Relaxed structures from a DFT study of SiMe4 adsorbed on fluorinated rutile TiO2(110), with 5.2 terminal F and 5.2 bridging F per nm²

They can include metastable forms and reference structures, such as a clean host or a free molecule. Learned potentials proposed many of the starting structures, and made any amorphous part.

A slab (C4F12H24O72SiTi36), relaxed in r2SCAN+rVV10 with the first 54 atoms held:
149
Lattice="10.9719 0 0 3.3121 10.4601 0 0 0 32" pbc="T T F"
H 0.694 0.504 5
H 3.074 2.247 5
H 5.455 3.991 5
H 7.835 5.734 5
H 10.216 7.477 5
H 12.597 9.221 5
H 6.2 1.511 5.433
O 2.484 1.582 5.391
O 4.865 3.325 5.391
H 8.581 3.255 5.433
H 10.962 4.998 5.433
O 7.245 5.068 5.391
H 2.371 6.741 5.433
O 9.626 6.812 5.391
H 4.751 8.485 5.433
O 12.007 8.555 5.391
H 7.132 10.228 5.433
O 3.415 10.299 5.391
O 6.676 0.872 6.001
O 9.057 2.615 6.001
O 11.438 4.358 6.001
O 2.846 6.102 6.001
O 5.227 7.845 6.001
O 7.608 9.588 6.001
Ti 0 0 7.27
Ti 5.486 0 7.27
O 9.032 0.152 7.27
O 4.321 1.591 7.27
Ti 2.381 1.743 7.27
Ti 7.867 1.743 7.27
O 11.413 1.895 7.27
O 6.701 3.335 7.27
Ti 4.761 3.487 7.27
Ti 10.247 3.487 7.27
O 2.821 3.639 7.27
O 9.082 5.078 7.27
Ti 1.656 5.23 7.27
Ti 7.142 5.23 7.27
O 5.202 5.382 7.27
O 11.463 6.821 7.27
Ti 4.037 6.973 7.27
Ti 9.523 6.973 7.27
O 7.583 7.125 7.27
O 2.871 8.565 7.27
Ti 6.417 8.717 7.27
Ti 11.903 8.717 7.27
O 9.963 8.869 7.27
O 5.252 10.308 7.27
O 6.676 0.872 8.538
O 9.057 2.615 8.538
O 11.438 4.358 8.538
O 2.846 6.102 8.538
O 5.227 7.845 8.538
O 7.608 9.588 8.538
O 2.404 1.737 9.28
O 4.784 3.48 9.281
O 7.164 5.223 9.28
O 9.546 6.967 9.281
O 11.926 8.71 9.28
O 3.335 10.454 9.281
O 8.619 0.725 10.534
Ti 6.675 0.855 10.499
O 4.759 1 10.54
O 11 2.468 10.532
Ti 9.057 2.597 10.499
O 7.14 2.743 10.54
O 2.408 4.211 10.533
Ti 11.438 4.341 10.499
O 9.521 4.487 10.541
O 4.788 5.954 10.533
Ti 2.846 6.084 10.498
O 11.901 6.229 10.54
O 7.169 7.698 10.533
Ti 5.228 7.828 10.499
O 3.31 7.973 10.541
O 9.55 9.441 10.532
Ti 7.608 9.571 10.5
O 5.691 9.716 10.539
Ti 1.157 0.827 10.572
Ti 3.54 2.571 10.571
Ti 5.92 4.315 10.574
Ti 8.301 6.057 10.572
Ti 10.68 7.801 10.573
Ti 13.061 9.543 10.573
O 2.399 1.732 11.823
O 4.778 3.476 11.821
O 7.159 5.22 11.821
O 9.538 6.965 11.822
O 11.92 8.707 11.821
O 3.329 10.45 11.822
O 6.689 0.861 12.519
O 9.073 2.607 12.519
O 11.452 4.348 12.521
O 2.858 6.091 12.519
O 5.242 7.837 12.519
O 7.622 9.579 12.522
Ti 7.932 1.662 13.709
Ti 10.313 3.406 13.712
Ti 1.721 5.15 13.712
Ti 4.103 6.893 13.709
Ti 6.483 8.635 13.716
Ti 8.865 10.379 13.716
O 9.029 0.168 13.766
O 4.357 1.554 13.815
O 11.41 1.912 13.768
O 6.736 3.297 13.806
O 2.818 3.655 13.768
O 9.118 5.042 13.807
O 5.199 5.398 13.766
O 11.497 6.784 13.808
O 7.579 7.141 13.771
O 2.907 8.528 13.806
O 9.961 8.885 13.771
O 5.287 10.271 13.814
Ti 2.437 1.675 13.895
Ti 4.816 3.42 13.901
Ti 7.197 5.162 13.902
Ti 9.578 6.905 13.903
Ti 11.959 8.649 13.903
Ti 3.366 10.392 13.901
F 6.707 0.852 15.014
F 9.076 2.597 15.018
F 11.458 4.34 15.02
F 2.867 6.084 15.017
F 5.245 7.818 15.013
F 7.633 9.564 15.017
F 2.357 1.787 15.65
F 10.943 0.043 15.652
F 4.739 3.538 15.652
F 7.125 5.265 15.653
F 9.501 7.014 15.655
F 11.886 8.755 15.654
H 4.677 1.251 16.842
H 5.484 9.846 16.858
H 6.514 8.531 17.457
H 8.97 10.367 17.462
C 5.017 0.746 17.748
C 5.888 9.376 17.757
H 5.632 1.458 18.303
H 2.083 2.097 18.267
H 5.041 8.977 18.322
Si 3.552 0.162 18.761
C 2.457 1.621 19.177
H 3.001 2.376 19.75
H 1.595 1.313 19.772
H 8.123 8.957 20.112
C 7.48 9.812 20.333
H 4.745 0.053 20.94
H 6.65 9.452 20.945

A slab (C4F12H24O72SiTi36), relaxed in r2SCAN+rVV10 with the first 54 atoms held:
149
Lattice="10.9719 0 0 3.3121 10.4601 0 0 0 32" pbc="T T F"
H 0.694 0.504 5
H 3.074 2.247 5
H 5.455 3.991 5
H 7.835 5.734 5
H 10.216 7.477 5
H 12.597 9.221 5
H 6.2 1.511 5.433
O 2.484 1.582 5.391
O 4.865 3.325 5.391
H 8.581 3.255 5.433
H 10.962 4.998 5.433
O 7.245 5.068 5.391
H 2.371 6.741 5.433
O 9.626 6.812 5.391
H 4.751 8.485 5.433
O 12.007 8.555 5.391
H 7.132 10.228 5.433
O 3.415 10.299 5.391
O 6.676 0.872 6.001
O 9.057 2.615 6.001
O 11.438 4.358 6.001
O 2.846 6.102 6.001
O 5.227 7.845 6.001
O 7.608 9.588 6.001
Ti 0 0 7.27
Ti 5.486 0 7.27
O 9.032 0.152 7.27
O 4.321 1.591 7.27
Ti 2.381 1.743 7.27
Ti 7.867 1.743 7.27
O 11.413 1.895 7.27
O 6.701 3.335 7.27
Ti 4.761 3.487 7.27
Ti 10.247 3.487 7.27
O 2.821 3.639 7.27
O 9.082 5.078 7.27
Ti 1.656 5.23 7.27
Ti 7.142 5.23 7.27
O 5.202 5.382 7.27
O 11.463 6.821 7.27
Ti 4.037 6.973 7.27
Ti 9.523 6.973 7.27
O 7.583 7.125 7.27
O 2.871 8.565 7.27
Ti 6.417 8.717 7.27
Ti 11.903 8.717 7.27
O 9.963 8.869 7.27
O 5.252 10.308 7.27
O 6.676 0.872 8.538
O 9.057 2.615 8.538
O 11.438 4.358 8.538
O 2.846 6.102 8.538
O 5.227 7.845 8.538
O 7.608 9.588 8.538
O 2.406 1.733 9.28
O 4.787 3.476 9.28
O 7.168 5.22 9.28
O 9.549 6.963 9.28
O 11.929 8.706 9.28
O 3.338 10.45 9.28
O 8.62 0.722 10.527
Ti 6.68 0.851 10.499
O 4.761 0.997 10.546
O 11.001 2.465 10.527
Ti 9.061 2.594 10.501
O 7.142 2.741 10.546
O 2.41 4.208 10.528
Ti 11.441 4.337 10.499
O 9.523 4.484 10.545
O 4.79 5.952 10.527
Ti 2.85 6.081 10.498
O 11.903 6.227 10.546
O 7.171 7.695 10.527
Ti 5.231 7.824 10.499
O 3.312 7.971 10.545
O 9.552 9.438 10.528
Ti 7.611 9.567 10.498
O 5.692 9.714 10.545
Ti 1.16 0.825 10.571
Ti 3.541 2.568 10.574
Ti 5.921 4.311 10.572
Ti 8.301 6.054 10.573
Ti 10.681 7.797 10.573
Ti 13.062 9.54 10.571
O 2.393 1.739 11.821
O 4.774 3.483 11.821
O 7.156 5.225 11.822
O 9.535 6.969 11.821
O 11.917 8.713 11.821
O 3.324 10.457 11.822
O 6.7 0.852 12.519
O 9.079 2.595 12.522
O 11.458 4.337 12.519
O 2.87 6.083 12.519
O 5.249 7.824 12.521
O 7.628 9.567 12.519
Ti 5.453 0.054 13.709
Ti 7.833 1.797 13.716
Ti 10.214 3.541 13.716
Ti 12.595 5.283 13.708
Ti 4.004 7.027 13.712
Ti 6.385 8.77 13.712
O 9.031 0.164 13.819
O 4.36 1.551 13.761
O 11.412 1.908 13.819
O 6.739 3.294 13.767
O 2.821 3.65 13.811
O 9.121 5.038 13.767
O 5.202 5.394 13.812
O 11.5 6.781 13.761
O 7.582 7.137 13.812
O 2.91 8.524 13.762
O 9.963 8.881 13.811
O 5.291 10.267 13.762
Ti 10.949 0.041 13.894
Ti 2.359 1.784 13.901
Ti 4.737 3.527 13.903
Ti 7.118 5.271 13.903
Ti 9.499 7.014 13.903
Ti 11.88 8.756 13.901
F 6.678 0.866 15.014
F 9.064 2.615 15.018
F 11.452 4.363 15.013
F 2.858 6.096 15.017
F 5.239 7.839 15.019
F 7.62 9.583 15.017
F 3.377 10.384 15.649
F 2.451 1.667 15.651
F 4.818 3.421 15.654
F 7.201 5.162 15.654
F 9.58 6.909 15.654
F 11.967 8.636 15.651
H 11.227 2.307 16.845
H 8.715 0.461 16.851
H 7.754 1.815 17.477
H 10.228 3.631 17.473
C 8.387 0.969 17.76
C 10.845 2.774 17.755
H 3.641 10.038 18.249
H 7.767 0.263 18.319
H 11.707 3.153 18.309
Si 9.867 1.533 18.763
C 10.949 0.06 19.163
H 0.854 0.358 19.743
H 13.716 9.774 19.746
H 8.641 3.206 20.135
C 9.276 2.342 20.345
H 8.696 1.645 20.954
H 10.117 2.689 20.95

A slab (C4F12H24O72SiTi36), relaxed in r2SCAN+rVV10 with the first 54 atoms held:
149
Lattice="10.9719 0 0 3.3121 10.4601 0 0 0 32" pbc="T T F"
H 0.694 0.504 5
H 3.074 2.247 5
H 5.455 3.991 5
H 7.835 5.734 5
H 10.216 7.477 5
H 12.597 9.221 5
H 6.2 1.511 5.433
O 2.484 1.582 5.391
O 4.865 3.325 5.391
H 8.581 3.255 5.433
H 10.962 4.998 5.433
O 7.245 5.068 5.391
H 2.371 6.741 5.433
O 9.626 6.812 5.391
H 4.751 8.485 5.433
O 12.007 8.555 5.391
H 7.132 10.228 5.433
O 3.415 10.299 5.391
O 6.676 0.872 6.001
O 9.057 2.615 6.001
O 11.438 4.358 6.001
O 2.846 6.102 6.001
O 5.227 7.845 6.001
O 7.608 9.588 6.001
Ti 0 0 7.27
Ti 5.486 0 7.27
O 9.032 0.152 7.27
O 4.321 1.591 7.27
Ti 2.381 1.743 7.27
Ti 7.867 1.743 7.27
O 11.413 1.895 7.27
O 6.701 3.335 7.27
Ti 4.761 3.487 7.27
Ti 10.247 3.487 7.27
O 2.821 3.639 7.27
O 9.082 5.078 7.27
Ti 1.656 5.23 7.27
Ti 7.142 5.23 7.27
O 5.202 5.382 7.27
O 11.463 6.821 7.27
Ti 4.037 6.973 7.27
Ti 9.523 6.973 7.27
O 7.583 7.125 7.27
O 2.871 8.565 7.27
Ti 6.417 8.717 7.27
Ti 11.903 8.717 7.27
O 9.963 8.869 7.27
O 5.252 10.308 7.27
O 6.676 0.872 8.538
O 9.057 2.615 8.538
O 11.438 4.358 8.538
O 2.846 6.102 8.538
O 5.227 7.845 8.538
O 7.608 9.588 8.538
O 2.404 1.736 9.28
O 4.784 3.479 9.28
O 7.165 5.222 9.28
O 9.546 6.966 9.28
O 11.927 8.71 9.28
O 3.336 10.453 9.28
O 8.619 0.723 10.532
Ti 6.677 0.854 10.499
O 4.759 0.998 10.542
O 11 2.466 10.531
Ti 9.058 2.597 10.499
O 7.141 2.742 10.542
O 2.408 4.21 10.531
Ti 11.439 4.34 10.499
O 9.521 4.486 10.541
O 4.788 5.953 10.532
Ti 2.847 6.084 10.498
O 11.901 6.228 10.541
O 7.169 7.697 10.531
Ti 5.228 7.828 10.499
O 3.31 7.972 10.542
O 9.55 9.44 10.531
Ti 7.609 9.57 10.5
O 5.691 9.715 10.542
Ti 1.157 0.825 10.572
Ti 3.539 2.57 10.571
Ti 5.919 4.313 10.574
Ti 8.3 6.056 10.572
Ti 10.68 7.799 10.574
Ti 13.06 9.542 10.573
O 2.398 1.732 11.823
O 4.777 3.476 11.822
O 7.158 5.22 11.821
O 9.538 6.965 11.822
O 11.919 8.706 11.821
O 3.329 10.451 11.822
O 6.69 0.858 12.52
O 9.075 2.603 12.519
O 11.454 4.345 12.521
O 2.86 6.087 12.519
O 5.244 7.833 12.519
O 7.624 9.575 12.522
Ti 7.932 1.661 13.709
Ti 10.313 3.404 13.713
Ti 1.722 5.148 13.713
Ti 4.103 6.891 13.709
Ti 6.483 8.633 13.716
Ti 8.864 10.377 13.717
O 9.03 0.165 13.768
O 4.357 1.552 13.812
O 11.411 1.91 13.77
O 6.737 3.295 13.804
O 2.819 3.653 13.771
O 9.118 5.04 13.805
O 5.2 5.396 13.768
O 11.498 6.782 13.805
O 7.58 7.139 13.774
O 2.908 8.526 13.804
O 9.962 8.883 13.774
O 5.288 10.268 13.812
Ti 2.437 1.674 13.896
Ti 4.818 3.418 13.901
Ti 7.198 5.16 13.903
Ti 9.579 6.904 13.903
Ti 11.96 8.647 13.903
Ti 3.367 10.391 13.901
F 6.707 0.853 15.014
F 9.077 2.596 15.018
F 11.458 4.34 15.02
F 2.867 6.083 15.018
F 5.244 7.816 15.013
F 7.632 9.563 15.018
F 10.946 0.041 15.652
F 2.36 1.782 15.652
F 4.742 3.53 15.652
F 7.127 5.261 15.654
F 9.506 7.008 15.655
F 11.89 8.748 15.655
H 4.686 1.232 16.869
H 5.481 9.847 16.857
H 6.484 8.513 17.462
H 8.96 10.326 17.468
C 5.019 0.709 17.768
C 5.87 9.368 17.759
H 5.646 1.405 18.332
H 2.11 2.096 18.289
H 5.012 8.983 18.315
Si 3.546 0.135 18.774
C 2.468 1.605 19.197
H 1.595 1.302 19.779
H 3.017 2.345 19.783
H 8.088 8.903 20.119
C 7.457 9.767 20.343
H 6.62 9.415 20.95
H 8.044 10.455 20.956

A slab (C4F12H24O72SiTi36), relaxed in r2SCAN+rVV10 with the first 54 atoms held:
149
Lattice="10.9719 0 0 3.3121 10.4601 0 0 0 32" pbc="T T F"
H 0.694 0.504 5
H 3.074 2.247 5
H 5.455 3.991 5
H 7.835 5.734 5
H 10.216 7.477 5
H 12.597 9.221 5
H 6.2 1.511 5.433
O 2.484 1.582 5.391
O 4.865 3.325 5.391
H 8.581 3.255 5.433
H 10.962 4.998 5.433
O 7.245 5.068 5.391
H 2.371 6.741 5.433
O 9.626 6.812 5.391
H 4.751 8.485 5.433
O 12.007 8.555 5.391
H 7.132 10.228 5.433
O 3.415 10.299 5.391
O 6.676 0.872 6.001
O 9.057 2.615 6.001
O 11.438 4.358 6.001
O 2.846 6.102 6.001
O 5.227 7.845 6.001
O 7.608 9.588 6.001
Ti 0 0 7.27
Ti 5.486 0 7.27
O 9.032 0.152 7.27
O 4.321 1.591 7.27
Ti 2.381 1.743 7.27
Ti 7.867 1.743 7.27
O 11.413 1.895 7.27
O 6.701 3.335 7.27
Ti 4.761 3.487 7.27
Ti 10.247 3.487 7.27
O 2.821 3.639 7.27
O 9.082 5.078 7.27
Ti 1.656 5.23 7.27
Ti 7.142 5.23 7.27
O 5.202 5.382 7.27
O 11.463 6.821 7.27
Ti 4.037 6.973 7.27
Ti 9.523 6.973 7.27
O 7.583 7.125 7.27
O 2.871 8.565 7.27
Ti 6.417 8.717 7.27
Ti 11.903 8.717 7.27
O 9.963 8.869 7.27
O 5.252 10.308 7.27
O 6.676 0.872 8.538
O 9.057 2.615 8.538
O 11.438 4.358 8.538
O 2.846 6.102 8.538
O 5.227 7.845 8.538
O 7.608 9.588 8.538
O 2.404 1.735 9.28
O 4.785 3.479 9.28
O 7.166 5.222 9.28
O 9.546 6.965 9.28
O 11.927 8.709 9.28
O 3.335 10.452 9.28
O 8.619 0.723 10.532
Ti 6.678 0.854 10.498
O 4.76 0.998 10.541
O 11 2.466 10.531
Ti 9.059 2.597 10.499
O 7.14 2.741 10.542
O 2.408 4.21 10.531
Ti 11.439 4.341 10.5
O 9.521 4.485 10.541
O 4.789 5.953 10.532
Ti 2.848 6.083 10.499
O 11.902 6.228 10.542
O 7.17 7.696 10.531
Ti 5.229 7.827 10.499
O 3.311 7.972 10.542
O 9.55 9.439 10.531
Ti 7.609 9.571 10.499
O 5.692 9.715 10.541
Ti 1.158 0.826 10.572
Ti 3.538 2.569 10.573
Ti 5.919 4.312 10.573
Ti 8.299 6.055 10.572
Ti 10.681 7.8 10.571
Ti 13.062 9.543 10.574
O 2.397 1.734 11.822
O 4.778 3.476 11.821
O 7.16 5.22 11.822
O 9.54 6.962 11.823
O 11.919 8.706 11.822
O 3.329 10.45 11.821
O 6.69 0.856 12.519
O 9.074 2.602 12.519
O 11.454 4.345 12.522
O 2.862 6.088 12.519
O 5.246 7.833 12.519
O 7.624 9.575 12.521
Ti 7.933 1.66 13.709
Ti 10.314 3.403 13.716
Ti 1.723 5.147 13.716
Ti 4.103 6.89 13.709
Ti 6.484 8.634 13.713
Ti 8.864 10.377 13.712
O 9.03 0.165 13.768
O 4.357 1.552 13.805
O 11.41 1.908 13.773
O 6.739 3.295 13.804
O 2.821 3.653 13.773
O 9.119 5.038 13.811
O 5.201 5.395 13.768
O 11.5 6.781 13.811
O 7.582 7.14 13.771
O 2.908 8.525 13.803
O 9.961 8.882 13.772
O 5.289 10.269 13.805
Ti 2.438 1.673 13.902
Ti 4.819 3.417 13.903
Ti 7.198 5.16 13.901
Ti 9.58 6.903 13.897
Ti 11.961 8.648 13.901
Ti 3.369 10.39 13.902
F 6.697 0.853 15.017
F 9.075 2.585 15.012
F 11.463 4.333 15.016
F 2.878 6.082 15.013
F 5.248 7.826 15.017
F 7.628 9.57 15.02
F 10.958 0.03 15.654
F 2.364 1.778 15.654
F 4.748 3.518 15.654
F 7.118 5.269 15.652
F 9.506 7.009 15.653
F 11.886 8.757 15.653
H 9.326 4.602 16.857
H 11.845 6.447 16.874
H 10.335 3.258 17.43
H 1.843 5.073 17.443
C 9.725 4.108 17.747
C 12.188 5.911 17.762
H 8.873 3.714 18.306
H 12.818 6.598 18.332
H 9.284 7.286 18.328
Si 10.724 5.319 18.772
C 9.649 6.781 19.226
H 8.78 6.47 19.81
H 10.202 7.513 19.819
H 11.968 3.605 20.073
C 11.338 4.464 20.32
H 10.507 4.1 20.929
H 11.931 5.141 20.939

A slab (C4F12H24O72SiTi36), relaxed in r2SCAN+rVV10 with the first 54 atoms held:
149
Lattice="10.9719 0 0 3.3121 10.4601 0 0 0 32" pbc="T T F"
H 0.694 0.504 5
H 3.074 2.247 5
H 5.455 3.991 5
H 7.835 5.734 5
H 10.216 7.477 5
H 12.597 9.221 5
H 6.2 1.511 5.433
O 2.484 1.582 5.391
O 4.865 3.325 5.391
H 8.581 3.255 5.433
H 10.962 4.998 5.433
O 7.245 5.068 5.391
H 2.371 6.741 5.433
O 9.626 6.812 5.391
H 4.751 8.485 5.433
O 12.007 8.555 5.391
H 7.132 10.228 5.433
O 3.415 10.299 5.391
O 6.676 0.872 6.001
O 9.057 2.615 6.001
O 11.438 4.358 6.001
O 2.846 6.102 6.001
O 5.227 7.845 6.001
O 7.608 9.588 6.001
Ti 0 0 7.27
Ti 5.486 0 7.27
O 9.032 0.152 7.27
O 4.321 1.591 7.27
Ti 2.381 1.743 7.27
Ti 7.867 1.743 7.27
O 11.413 1.895 7.27
O 6.701 3.335 7.27
Ti 4.761 3.487 7.27
Ti 10.247 3.487 7.27
O 2.821 3.639 7.27
O 9.082 5.078 7.27
Ti 1.656 5.23 7.27
Ti 7.142 5.23 7.27
O 5.202 5.382 7.27
O 11.463 6.821 7.27
Ti 4.037 6.973 7.27
Ti 9.523 6.973 7.27
O 7.583 7.125 7.27
O 2.871 8.565 7.27
Ti 6.417 8.717 7.27
Ti 11.903 8.717 7.27
O 9.963 8.869 7.27
O 5.252 10.308 7.27
O 6.676 0.872 8.538
O 9.057 2.615 8.538
O 11.438 4.358 8.538
O 2.846 6.102 8.538
O 5.227 7.845 8.538
O 7.608 9.588 8.538
O 2.382 1.721 9.293
O 4.783 3.474 9.292
O 7.183 5.23 9.291
O 9.546 6.962 9.315
O 11.923 8.703 9.305
O 3.341 10.451 9.317
Ti 6.023 4.382 10.433
O 8.618 0.72 10.541
Ti 6.677 0.87 10.486
O 4.756 1.011 10.537
Ti 3.505 2.544 10.479
O 11.003 2.459 10.549
Ti 9.075 2.589 10.477
O 7.134 2.75 10.545
O 2.417 4.2 10.524
Ti 11.444 4.35 10.481
O 4.798 5.945 10.519
Ti 2.865 6.077 10.482
O 7.179 7.695 10.546
Ti 5.236 7.834 10.476
Ti 10.711 7.818 10.53
O 9.554 9.439 10.542
Ti 7.625 9.57 10.481
Ti 1.133 0.8 10.617
O 9.521 4.488 10.567
O 11.905 6.228 10.561
O 3.311 7.974 10.56
Ti 13.068 9.544 10.604
O 5.69 9.72 10.566
Ti 8.364 6.1 10.693
O 4.777 3.497 11.804
O 7.137 5.216 11.838
O 11.918 8.71 11.845
O 10.968 0.001 11.859
O 2.432 1.754 11.855
O 9.544 6.967 11.858
O 6.675 0.852 12.536
O 9.05 2.596 12.532
O 11.477 4.313 12.53
O 2.887 6.066 12.526
O 5.256 7.81 12.521
O 7.642 9.6 12.529
Ti 4.788 3.593 13.548
Ti 7.862 1.736 13.736
Ti 10.234 3.497 13.704
Ti 1.675 5.217 13.732
Ti 4.037 6.992 13.714
Ti 6.415 8.741 13.698
Ti 8.923 10.3 13.744
O 9.006 0.161 13.845
F 4.415 1.597 13.822
O 9.1 5.02 13.805
O 11.514 6.747 13.781
O 7.594 7.148 13.85
O 2.923 8.526 13.792
O 9.971 8.848 13.829
O 5.271 10.277 13.78
Ti 2.271 1.744 13.881
O 11.4 1.915 13.858
O 6.665 3.29 13.877
O 2.892 3.642 13.875
O 5.18 5.381 13.862
Ti 11.964 8.666 13.902
Ti 7.157 5.247 13.967
Ti 9.54 6.904 13.957
Ti 14.258 10.441 13.966
F 6.643 0.867 15.039
F 9.061 2.614 15.037
F 11.454 4.335 15.035
F 2.862 6.107 15.044
F 5.248 7.842 15.029
F 7.59 9.656 15.011
F 2.566 1.673 15.624
F 7.145 5.209 15.727
F 9.62 6.885 15.708
F 11.951 8.624 15.664
F 3.356 10.416 15.721
H 8.675 0.375 16.835
H 7.843 8.069 16.944
H 7.598 1.662 17.415
O 9.238 9.518 17.363
C 8.161 0.774 17.71
C 8.136 8.72 17.768
H 7.285 9.351 18.042
H 11.87 8.023 18.156
H 8.929 1.092 18.42
Si 10.374 9.957 18.496
H 8.382 8.076 18.621
C 11.36 8.461 19.016
H 10.729 7.69 19.462
H 5.583 1.092 19.69
H 12.116 8.733 19.757
C 6.192 0.232 19.979
H 8.849 9.97 20.471
H 6.917 0.573 20.722

A slab (C4F12H24O72SiTi36, net moment 2 μB), relaxed in r2SCAN+rVV10 with the first 54 atoms held:
149
Lattice="10.9719 0 0 3.3121 10.4601 0 0 0 32" pbc="T T F"
H 0.694 0.504 5
H 3.074 2.247 5
H 5.455 3.991 5
H 7.835 5.734 5
H 10.216 7.477 5
H 12.597 9.221 5
H 6.2 1.511 5.433
O 2.484 1.582 5.391
O 4.865 3.325 5.391
H 8.581 3.255 5.433
H 10.962 4.998 5.433
O 7.245 5.068 5.391
H 2.371 6.741 5.433
O 9.626 6.812 5.391
H 4.751 8.485 5.433
O 12.007 8.555 5.391
H 7.132 10.228 5.433
O 3.415 10.299 5.391
O 6.676 0.872 6.001
O 9.057 2.615 6.001
O 11.438 4.358 6.001
O 2.846 6.102 6.001
O 5.227 7.845 6.001
O 7.608 9.588 6.001
Ti 0 0 7.27
Ti 5.486 0 7.27
O 9.032 0.152 7.27
O 4.321 1.591 7.27
Ti 2.381 1.743 7.27
Ti 7.867 1.743 7.27
O 11.413 1.895 7.27
O 6.701 3.335 7.27
Ti 4.761 3.487 7.27
Ti 10.247 3.487 7.27
O 2.821 3.639 7.27
O 9.082 5.078 7.27
Ti 1.656 5.23 7.27
Ti 7.142 5.23 7.27
O 5.202 5.382 7.27
O 11.463 6.821 7.27
Ti 4.037 6.973 7.27
Ti 9.523 6.973 7.27
O 7.583 7.125 7.27
O 2.871 8.565 7.27
Ti 6.417 8.717 7.27
Ti 11.903 8.717 7.27
O 9.963 8.869 7.27
O 5.252 10.308 7.27
O 6.676 0.872 8.538
O 9.057 2.615 8.538
O 11.438 4.358 8.538
O 2.846 6.102 8.538
O 5.227 7.845 8.538
O 7.608 9.588 8.538
O 2.381 1.721 9.299
O 4.781 3.474 9.298
O 7.183 5.232 9.296
O 9.545 6.963 9.322
O 11.922 8.704 9.31
O 3.339 10.451 9.325
Ti 6.025 4.385 10.437
O 8.618 0.72 10.545
Ti 6.678 0.872 10.474
O 4.755 1.012 10.54
Ti 3.507 2.547 10.476
Ti 9.076 2.591 10.468
O 7.133 2.751 10.547
O 2.416 4.201 10.528
Ti 11.444 4.351 10.471
O 4.798 5.946 10.524
Ti 2.864 6.079 10.47
Ti 5.237 7.835 10.464
Ti 10.712 7.821 10.532
O 9.554 9.44 10.547
Ti 7.624 9.572 10.469
Ti 1.135 0.803 10.623
O 11.003 2.46 10.553
O 9.52 4.489 10.569
O 11.904 6.229 10.564
O 7.177 7.696 10.55
O 3.309 7.974 10.562
Ti 13.071 9.548 10.601
O 5.689 9.721 10.568
Ti 8.365 6.102 10.693
O 4.774 3.499 11.811
O 7.139 5.214 11.845
O 10.97 0.001 11.866
O 2.431 1.756 11.862
O 9.543 6.967 11.865
O 11.919 8.71 11.85
O 6.675 0.859 12.536
O 9.052 2.601 12.534
O 11.473 4.316 12.534
O 2.885 6.066 12.529
O 5.25 7.814 12.522
O 7.639 9.601 12.528
Ti 4.782 3.594 13.551
Ti 7.859 1.741 13.737
Ti 10.23 3.499 13.707
Ti 1.667 5.224 13.73
Ti 4.035 6.993 13.711
Ti 6.411 8.747 13.696
Ti 8.922 10.306 13.735
O 9.011 0.16 13.849
F 4.415 1.598 13.825
O 9.1 5.028 13.821
O 11.507 6.751 13.789
O 7.589 7.142 13.845
O 2.917 8.528 13.798
O 9.972 8.852 13.818
O 5.272 10.283 13.782
Ti 2.268 1.753 13.88
O 11.4 1.913 13.863
O 6.661 3.292 13.881
O 2.89 3.641 13.88
O 5.182 5.381 13.865
Ti 11.959 8.67 13.893
Ti 7.154 5.247 13.967
Ti 9.532 6.912 13.953
Ti 14.256 10.44 13.966
F 6.645 0.864 15.039
F 9.06 2.615 15.043
F 11.456 4.336 15.04
F 2.862 6.107 15.045
F 5.247 7.844 15.03
F 7.598 9.644 15.007
F 2.57 1.668 15.622
F 7.144 5.212 15.727
F 9.596 6.933 15.708
F 11.937 8.63 15.657
F 3.36 10.413 15.72
H 8.611 0.3 16.867
H 7.951 8.027 17.235
H 7.661 1.656 17.506
H 7.004 9.502 17.543
O 9.041 9.771 17.462
C 8.157 0.717 17.766
C 7.921 8.965 17.796
H 11.469 7.889 18.015
H 8.968 0.953 18.46
Si 10.277 9.986 18.552
C 11.081 8.345 18.927
H 7.886 8.722 18.864
H 10.37 7.647 19.376
H 11.911 8.463 19.628
H 5.776 1.214 19.927
C 6.286 0.269 20.127
H 8.891 10.069 20.633
H 7.097 0.473 20.831
